Task: estimate the PET-OMat-S+D3(BJ) (machine-learned potential) result for an atomically thin sheet of HfSSe (P3m1, No. 156) (number of layers: 4).
Answer: cleavage energy Ecl 0.43 J/m²